First-principles data

Q: What does LAK + Boltzmann transport with a constant relaxation time give for MgZn2-type Mg2Ba (at the r2SCAN equilibrium geometry) (remark: the same calculation in r2SCAN missed its lab check on Hall coefficients for a constant mean free path; so anisotropic that a polycrystal's value can lie far from the mean)?
A: The ordinary RH at 295 K (H ∥ a, low-field limit, negative if electron-like) is 5.19 ×10⁻¹⁰ m³/C, the ordinary Hall resistivity per unit field ρH/B at 295 K for weak B along c (negative for electron-like conduction) is 5.27 ×10⁻¹⁰ m³/C and the direction-averaged ordinary low-field Hall coefficient RH at 295 K (negative for electrons) is 5.21 ×10⁻¹⁰ m³/C.

Q: What does LAK + Boltzmann transport with a constant relaxation time give for Rb3Cu8Se6 (C2/m) (r2SCAN structure, axes b < c < a) (remark: the same calculation in r2SCAN missed its lab check on Hall coefficients for a constant mean free path; so anisotropic that a polycrystal's value can lie far from the mean)?
A: The direction-averaged ordinary low-field Hall coefficient RH at 295 K (negative for electrons) is 1.40 ×10⁻¹⁰ m³/C.

Task: estimate the HSE06 + Boltzmann transport with a constant mean free path result for RhSi (P21/c) (r²SCAN geometry, a < b < c setting) (remark: the same calculation in r2SCAN missed its lab check; its Fermi surface is small, so slight doping could change this greatly).
Answer: direction-averaged ordinary low-field Hall coefficient RH at 295 K (negative for electrons) 23.3 ×10⁻¹⁰ m³/C

Task: estimate the PBEsol + Boltzmann transport with a constant mean free path result for C15 ScIr2 (Fd-3m) (r2SCAN structure) (remark: the same calculation in r2SCAN missed its lab check; the lattice has imaginary phonons at 295 K in one or more functionals; the mean Hall coefficient's sign depends on the scattering that is assumed).
Answer: ordinary low-field Hall coefficient RH at 295 K (negative for electrons) 5.20 ×10⁻¹⁰ m³/C